First-principles data

[r²SCAN+U] La2ScVO6 (P21/c): shear modulus = 82.3 GPa, modulus of elasticity = 213 GPa, negative ratio of transverse to axial strain = 0.29, volumetric mass density = 6.12 g/cm³, bulk modulus B = 170 GPa, universal anisotropy = 0.09
[r2SCAN meta-GGA] Pd5TlAs (P4/mmm): shear modulus = 52.9 GPa, modulus of elasticity = 142 GPa, negative ratio of transverse to axial strain = 0.34, volumetric mass density = 11.7 g/cm³, bulk modulus B = 152 GPa, universal anisotropy = 0.41
[r2SCAN meta-GGA] Sr3Pt4Ge2 (C2/m): shear modulus = 21.8 GPa, modulus of elasticity = 59.2 GPa, negative ratio of transverse to axial strain = 0.36, volumetric mass density = 9.40 g/cm³, bulk modulus B = 69.0 GPa, universal anisotropy = 1.2
[r²SCAN+rVV10] Cd3Zn2TeSe4 (Imm2): shear modulus = 18.8 GPa, modulus of elasticity = 50.7 GPa, negative ratio of transverse to axial strain = 0.35, volumetric mass density = 5.64 g/cm³, bulk modulus B = 54.5 GPa, universal anisotropy = 1.1
[r2SCAN meta-GGA] Y6SiAs2Se3 (C2/m): shear modulus = 52.3 GPa, modulus of elasticity = 128 GPa, negative ratio of transverse to axial strain = 0.23, volumetric mass density = 5.35 g/cm³, bulk modulus B = 78.3 GPa, universal anisotropy = 0.59
[r²SCAN+rVV10] MgGeTe2 (R-3m): shear modulus = 33.1 GPa, modulus of elasticity = 82.1 GPa, negative ratio of transverse to axial strain = 0.24, volumetric mass density = 5.52 g/cm³, bulk modulus B = 53.0 GPa, universal anisotropy = 0.45
[r2SCAN meta-GGA] Sr2PdSnO6 (P21/c): shear modulus = 72.2 GPa, modulus of elasticity = 188 GPa, negative ratio of transverse to axial strain = 0.30, volumetric mass density = 6.46 g/cm³, bulk modulus B = 159 GPa, universal anisotropy = 0.11
[r2SCAN meta-GGA] YAg6Al4 (P-6m2): shear modulus = 30.0 GPa, modulus of elasticity = 81.6 GPa, negative ratio of transverse to axial strain = 0.36, volumetric mass density = 7.03 g/cm³, bulk modulus B = 96.7 GPa, universal anisotropy = 0.61
[r²SCAN+U] Ag3Ni3PtO8 (C2/m): shear modulus = 29.0 GPa, modulus of elasticity = 80.4 GPa, negative ratio of transverse to axial strain = 0.39, volumetric mass density = 7.25 g/cm³, bulk modulus B = 115 GPa, universal anisotropy = 10
[r²SCAN+U] FeAlO3 (R-3): shear modulus = 118 GPa, modulus of elasticity = 303 GPa, negative ratio of transverse to axial strain = 0.28, volumetric mass density = 4.63 g/cm³, bulk modulus B = 233 GPa, universal anisotropy = 0.22
[r2SCAN meta-GGA] Ni2ZrGe (P6_3/mmc): shear modulus = 85.4 GPa, modulus of elasticity = 221 GPa, negative ratio of transverse to axial strain = 0.29, volumetric mass density = 8.20 g/cm³, bulk modulus B = 175 GPa, universal anisotropy = 0.03
[r2SCAN meta-GGA] LaAu3Sc4O12 (Im-3): shear modulus = 91.1 GPa, modulus of elasticity = 235 GPa, negative ratio of transverse to axial strain = 0.29, volumetric mass density = 7.58 g/cm³, bulk modulus B = 189 GPa, universal anisotropy = 0.00
[r2SCAN meta-GGA] BaNi2Bi2 (C2/m): shear modulus = 24.0 GPa, modulus of elasticity = 63.0 GPa, negative ratio of transverse to axial strain = 0.31, volumetric mass density = 9.05 g/cm³, bulk modulus B = 53.5 GPa, universal anisotropy = 0.84
[r2SCAN meta-GGA] Sc4IrAu2Zn (R-3m): shear modulus = 42.0 GPa, modulus of elasticity = 112 GPa, negative ratio of transverse to axial strain = 0.34, volumetric mass density = 9.33 g/cm³, bulk modulus B = 115 GPa, universal anisotropy = 0.54
[r2SCAN meta-GGA] Sr3Au3Al2 (Cmcm): shear modulus = 17.8 GPa, modulus of elasticity = 47.0 GPa, negative ratio of transverse to axial strain = 0.32, volumetric mass density = 7.31 g/cm³, bulk modulus B = 43.0 GPa, universal anisotropy = 0.65
[r2SCAN meta-GGA] TlBS3 (P2_1/c): shear modulus = 11.5 GPa, modulus of elasticity = 29.4 GPa, negative ratio of transverse to axial strain = 0.28, volumetric mass density = 4.68 g/cm³, bulk modulus B = 20.3 GPa, universal anisotropy = 2.9
[r2SCAN meta-GGA] La2Ir4CuSi3 (P-4m2): shear modulus = 58.5 GPa, modulus of elasticity = 158 GPa, negative ratio of transverse to axial strain = 0.35, volumetric mass density = 11.3 g/cm³, bulk modulus B = 173 GPa, universal anisotropy = 0.14
[r2SCAN meta-GGA] Nb6RhIr (Pm-3): shear modulus = 103 GPa, modulus of elasticity = 267 GPa, negative ratio of transverse to axial strain = 0.30, volumetric mass density = 10.4 g/cm³, bulk modulus B = 223 GPa, universal anisotropy = 0.57
[r²SCAN+rVV10] C4H16B2N2 (P-1): shear modulus = 6.7 GPa, modulus of elasticity = 16.4 GPa, negative ratio of transverse to axial strain = 0.22, volumetric mass density = 1.04 g/cm³, bulk modulus B = 9.6 GPa, universal anisotropy = 0.79
[r²SCAN+U] Cu4MnCl6F (F-43m): shear modulus = 8.7 GPa, modulus of elasticity = 24.6 GPa, negative ratio of transverse to axial strain = 0.41, volumetric mass density = 3.35 g/cm³, bulk modulus B = 44.8 GPa, universal anisotropy = 2.2
[r2SCAN meta-GGA] CaIrAuGa2 (P4/nmm): shear modulus = 17.0 GPa, modulus of elasticity = 48.5 GPa, negative ratio of transverse to axial strain = 0.42, volumetric mass density = 9.79 g/cm³, bulk modulus B = 104 GPa, universal anisotropy = 1.5
[r2SCAN meta-GGA] CsIn3F10 (Pmma): shear modulus = 31.2 GPa, modulus of elasticity = 77.0 GPa, negative ratio of transverse to axial strain = 0.23, volumetric mass density = 5.13 g/cm³, bulk modulus B = 44.1 GPa, universal anisotropy = 1.9
[r2SCAN meta-GGA] ZrRuAs (P-62m): shear modulus = 87.1 GPa, modulus of elasticity = 228 GPa, negative ratio of transverse to axial strain = 0.31, volumetric mass density = 9.01 g/cm³, bulk modulus B = 201 GPa, universal anisotropy = 0.03
[r²SCAN+rVV10] YAgTeS (P2_1): shear modulus = 27.3 GPa, modulus of elasticity = 71.1 GPa, negative ratio of transverse to axial strain = 0.30, volumetric mass density = 5.85 g/cm³, bulk modulus B = 59.9 GPa, universal anisotropy = 0.46